Task: estimate the DFT-PBEsol result for Au2La (Cmmm).
Answer: formation enthalpy -0.78 eV atom⁻¹

Q: What does DFT-PBEsol give for Cd4GeSiO8 (P2/m)?
A: The volume per atom is 11.2 Å3/atom.

Task: estimate the optB88-vdW result for Re2S3Sn2Te5 (P3m1) (remark: doubtful: it includes the strain energy of another functional's geometry).
Answer: formation enthalpy -0.01 eV atom⁻¹

Q: What does optB88-vdW give for Pt5Cu3 (P4/mmm)?
A: The formation enthalpy is -0.09 eV atom⁻¹.

Task: estimate the DFT (r2SCAN) result for As4CdCuGe2 (I-4).
Answer: calculated bandgap 0.00 eV

Q: What does r2SCAN+D3(BJ) give for C2N4O4S3 (C2/c)?
A: The electron band mass is 3.04 m₀.

Q: What does BEEF-vdW give for GdLa6Se8 (Fm-3m) (ε_biax = -3.6% in the (001) plane)?
A: The total magnetic moment per atom is 0.45 Bohr magnetons per atom.

Q: What does hybrid DFT (HSE06) give for InBN2 (P-6m2) (on the lattice of GaBN2)?
A: The DOS within ~0.2 eV of EF is 0.110 states/eV per atom.